Simulation summary

[RPBE] gadolinium ruthenium boride (Gd2Ru5B4) (space group Fmmm, #69), (010) slab: dissociation barrier of adsorbed N2 (RPBE) = 1.35 eV, RPBE energy barrier for dissociative chemisorption of N2(g) = 0.11 eV, DFT-RPBE energy of side-by-side N2 dissociation products = -2.29 eV, ETS for N2 dissociation in RPBE = 0.11 eV, adsorption energy of intact N2 (RPBE) = -1.24 eV
[RPBE] TbPtSn (space group Pnma), (101) surface: dissociation barrier of adsorbed N2 (RPBE) = 2.22 eV, RPBE energy barrier for dissociative chemisorption of N2(g) = 1.95 eV, DFT-RPBE energy of side-by-side N2 dissociation products = 0.71 eV, ETS for N2 dissociation in RPBE = 1.95 eV, adsorption energy of intact N2 (RPBE) = -0.27 eV
[RPBE] La-Pd-Au compound La2PdAu (space group P21/m, #11), (210) slab: dissociation barrier of adsorbed N2 (RPBE) = 0.76 eV, RPBE energy barrier for dissociative chemisorption of N2(g) = 0.58 eV, DFT-RPBE energy of side-by-side N2 dissociation products = -1.34 eV, adsorption energy of intact N2 (RPBE) = -0.51 eV
[RPBE] holmium ruthenium silicide (HoRuSi) (space group Pnma, #62), (101) slab: dissociation barrier of adsorbed N2 (RPBE) = 1.28 eV, RPBE energy barrier for dissociative chemisorption of N2(g) = 0.48 eV, DFT-RPBE energy of side-by-side N2 dissociation products = -0.80 eV, ETS for N2 dissociation in RPBE = 0.48 eV, adsorption energy of intact N2 (RPBE) = -0.80 eV
[RPBE] La-Ni-Al compound LaNiAl (space group C2/m, #12), (001) slab (remark: on (001), nearest to Al): dissociation barrier of adsorbed N2 (RPBE) = 0.06 eV, DFT-RPBE energy of side-by-side N2 dissociation products = -2.39 eV
[RPBE] neodymium platinum silicide (NdPtSi) (space group I41md, #109), (112) slab: dissociation barrier of adsorbed N2 (RPBE) = 1.80 eV, RPBE energy barrier for dissociative chemisorption of N2(g) = 1.68 eV, DFT-RPBE energy of side-by-side N2 dissociation products = 0.72 eV, ETS for N2 dissociation in RPBE = 1.68 eV, adsorption energy of intact N2 (RPBE) = -0.13 eV
[RPBE] Pr-Ru-Sn compound PrRuSn (space group Pnma, #62), (101) slab (remark: on (101), nearest to Ru): dissociation barrier of adsorbed N2 (RPBE) = 1.84 eV, RPBE energy barrier for dissociative chemisorption of N2(g) = 1.00 eV, DFT-RPBE energy of side-by-side N2 dissociation products = 0.29 eV, ETS for N2 dissociation in RPBE = 1.00 eV
[RPBE] Tb-Ni-Al compound TbNiAl2 (space group Cmcm, #63), (010) slab (remark: on (010), nearest to Al): dissociation barrier of adsorbed N2 (RPBE) = 0.50 eV, DFT-RPBE energy of side-by-side N2 dissociation products = -1.80 eV
[RPBE] europium iridium phosphide (EuIrP) (space group P213, #198), (110) slab: dissociation barrier of adsorbed N2 (RPBE) = 2.86 eV, RPBE energy barrier for dissociative chemisorption of N2(g) = 2.15 eV, DFT-RPBE energy of side-by-side N2 dissociation products = 0.76 eV, ETS for N2 dissociation in RPBE = 2.15 eV, adsorption energy of intact N2 (RPBE) = -0.70 eV
[RPBE] TiV2Ru5Ge2 (space group R3m), (11-20) surface (remark: on (11−20), nearest to Ti and V): dissociation barrier of adsorbed N2 (RPBE) = 0.42 eV
[RPBE] yttrium platinum silicide (YPtSi) (space group Pnma, #62), (101) slab: dissociation barrier of adsorbed N2 (RPBE) = 0.82 eV, adsorption energy of intact N2 (RPBE) = -0.27 eV, DFT-RPBE energy of side-by-side N2 dissociation products = 0.12 eV
[RPBE] gadolinium platinum germanide (GdPtGe) (space group Pnma, #62), (010) slab: dissociation barrier of adsorbed N2 (RPBE) = 1.54 eV, RPBE energy barrier for dissociative chemisorption of N2(g) = 1.32 eV, DFT-RPBE energy of side-by-side N2 dissociation products = -0.53 eV, ETS for N2 dissociation in RPBE = 1.32 eV, adsorption energy of intact N2 (RPBE) = -0.22 eV
[RPBE] Ca-Sm-Ni compound Ca2SmNi2 (space group C2/m, #12), (001) slab (remark: on (001), nearest to Ni): dissociation barrier of adsorbed N2 (RPBE) = 0.35 eV, DFT-RPBE energy of side-by-side N2 dissociation products = -1.52 eV